Calculated properties

Formula & System & Method & Remark & Result \\
\hline
amorphous SiO2 with 4.1 OH per nm² & dicarbonyl(cyclopentadienyl)(ethyl)ruthenium adsorbed on a full inhibitor layer of acetic acid (bound by AcOH + OH* → C2H3O2* + H2O; 3.4 per nm²), 1.45 nm² cell & transition-state theory on ωB97M-V//r2SCAN+rVV10 & not checked against measurements; one patch of a glass that a learned potential made; the slab has a lower form; with estimated vibrations & Arrhenius activation energy of molecular desorption at 250 °C 0.68 eV; log10[k$_{des}$,mol (s⁻¹)] at 150 °C 9.9; log10[k$_{des}$,mol (s⁻¹)] at 250 °C 11.4; log10[k$_{des}$,mol (s⁻¹)] at 350 °C 12.5 \\
amorphous HfO$_2$ with 6.7 OH/nm² & tetrakis(dimethylamido)hafnium adsorbed on a full inhibitor layer of CF3C2H4SH (bound by CF3C2H4SH + OH* → C3H4SF3* + H2O; 3.3 per nm²), less one molecule per cell,, in-plane cell area 1.19 nm² & optB88-vdW//r2SCAN+rVV10 & not checked against measurements; one patch of a glass that a learned potential made & adsorption energy for molecular (undissociated) adsorption, negative if favorable -1.04 eV \\
amorphous Al$_2$O$_3$ with 7.2 OH/nm² & reaction Mo(CO)6 → Mo(CO)5* + CO at a full inhibitor layer of octylphosphonic acid (bound by OctPO3H2 → OctPO3H2*; 4.5 per nm²), less one molecule per cell,, in-plane cell area 1.11 nm² & r2SCAN+rVV10 & not checked against measurements; one patch of a glass that a learned potential made; the reference layer relaxed to a lower form; the slab has a lower form & reaction energy to the adsorbed products, relative to the separated reactants 1.19 eV \\
clean (110) facet of W & reaction Mo(CO)6 → Mo(CO)5* + CO* at a full inhibitor layer of aniline (bound by aniline → C6H6N* + ½ H2; 2.7 per nm²), less one molecule per cell,, 1.48 nm² slab cell, gas phase at 10 Pa & transition-state theory on r2SCAN+rVV10 & not checked against measurements; an upper limit; with estimated vibrations & log10 of the fraction of impinging molecules that react at 250 °C 0.0 \\
pristine TiN(100) & reaction [C11H19O2]* + Ru(tmm)(CO)3 → [C11H19O2]Ru(tmm)(CO)2* + CO (Ru(tmm)(CO)3 = tricarbonyl(trimethylenemethane)ruthenium) at a full inhibitor layer of 2,2,6,6-tetramethyl-3,5-heptanedione (enol) (bound by Hthd → C11H19O2* + ½ H2; 1.7 per nm²), less one molecule per cell,, 1.78 nm² slab cell, gas phase at 10 Pa & transition-state theory on optB88-vdW//r2SCAN+rVV10 & not checked against measurements; a lower path may exist; a structure isn't fully relaxed; from a constrained structure, not a true saddle; its electronic state is in doubt; the final products' energy is unknown; with estimated vibrations & log10 of the site-normalized net reaction rate in s⁻¹ at 150 °C, with competing channels neglected -33.5; log10 of the site-normalized net reaction rate in s⁻¹ at 250 °C, with competing channels neglected -27.0; log10 of the site-normalized net reaction rate in s⁻¹ at 350 °C, with competing channels neglected -23.1 \\
rutile SnO$_2$(110) terminated by 4.7 terminal and 4.7 bridging OH groups per nm² & tetrakis(dimethylamido)hafnium adsorbed, in-plane cell area 1.29 nm² & transition-state theory on HSE06-D3(BJ)//r2SCAN+rVV10 & not checked against measurements; a lower, reacted state exists; an electron probably moves on adsorption; its electronic state is in doubt; sensitive to the slab's thickness & Arrhenius activation energy of molecular desorption at 250 °C 0.81 eV; log10[k$_{des}$,mol (s⁻¹)] at 150 °C 11.1; log10[k$_{des}$,mol (s⁻¹)] at 250 °C 13.0 \\
clean (10$\bar{1}$0) facet of Ru & MoF6 adsorbed, in-plane cell area 0.92 nm² & r2SCAN+rVV10 & r2SCAN+rVV10's magnetism here may be an artefact & adsorption energy for molecular (undissociated) adsorption, negative if favorable -3.35 eV \\
clean (111) facet of Cu & bis(cyclopentadienyl)dimethylhafnium adsorbed on a full inhibitor layer of aniline (bound by aniline → C6H6N* + ½ H2; 5.4 per nm²), 1.48 nm² slab cell, gas phase at 10 Pa & transition-state theory on r2SCAN+rVV10 & not checked against measurements; with estimated vibrations & log10 θ$_{eq}$ of the intact molecule at 250 °C, neglecting reactions -10.1 \\
bare Mo(110) & reaction [C4H9S]* + AlCl3 → Cl* + [C4H9S]AlCl2 at a full inhibitor layer of butanethiol (bound by BuSH → C4H9S* + ½ H2; 5.9 per nm²), 1.54 nm² cell & r2SCAN+rVV10 & not checked against measurements; from a constrained structure, not a true saddle; the products lie above the transition state; the top may be a constrained point on the way into the layer & transition-state energy relative to the separated reactants 1.74 eV \\
a-Si$_3$N$_4$ slab terminated by NH$_2$ (4.3 nm⁻²) and NH (4.3 nm⁻²) & reaction N-H* + Hf(NMe2)4 → N-Hf(NMe2)3* + HNMe2 (Hf(NMe2)4 = tetrakis(dimethylamido)hafnium) at a full inhibitor layer of 1,2-ethanedithiol (bound by ethanedithiol + NH2* → C2H5S2* + NH3; 3.4 per nm²), less one molecule per cell,, 1.16 nm² slab cell, gas phase at 10 Pa & transition-state theory on rev-vdW-DF2//r2SCAN+rVV10 & not checked against measurements; its edge-sharing tetrahedra may be unusually reactive; one patch of a glass that a learned potential made; the reference layer relaxed to a lower form; the slab has a lower form; with estimated vibrations & log10 of the site-normalized net reaction rate in s⁻¹ at 150 °C, with competing channels neglected -22.7; log10 of the site-normalized net reaction rate in s⁻¹ at 250 °C, with competing channels neglected -19.6; log10 of the site-normalized net reaction rate in s⁻¹ at 350 °C, with competing channels neglected -17.5 \\
Si$_{0.5}$Ge$_{0.5}$(100) terminated with OH on the Si atom and H on the Ge atom of every dimer, on alternate sides of the row & reaction Ge-H* + Ru(tmm)(CO)3 → Ge-Ru(CO)3(tmm·H)* (Ru(tmm)(CO)3 = tricarbonyl(trimethylenemethane)ruthenium) at a full inhibitor layer of (dimethylamino)trimethylsilane (bound by SiMe3(NMe2) + H* → SiC3H9* + C2H7N; 3.3 per nm²), 1.22 nm² slab cell, gas phase at 10 Pa & transition-state theory on r2SCAN+rVV10 & not checked against measurements; a structure isn't fully relaxed; from a constrained structure, not a true saddle; one random arrangement of the alloy; with estimated vibrations & Arrhenius activation energy referenced to the adsorbed state at 250 °C 4.61 eV; log10 of the pre-exponential factor for the reaction from the adsorbed state in s⁻¹ at 250 °C 12.8; common logarithm of the forward reaction rate coefficient (per second, from the adsorbed state) at 250 °C -31.5; log10 of the fraction of impinging molecules that react at 250 °C -45.6 \\
a-MoO$_3$ surface (4.1 OH nm⁻²) representing the native oxide of molybdenum & reaction RuCp2 → Ru(C5H5)* + C5H5* (RuCp2 = bis(cyclopentadienyl)ruthenium), in-plane cell area 1.46 nm² & r2SCAN+rVV10 & this method missed its lab check on barriers; a higher saddle may lie on the way; a lower path may exist; one patch of a glass that a learned potential made; the path was followed in a higher electronic state; the saddle covers only part of the step & transition-state energy relative to the separated reactants 1.72 eV \\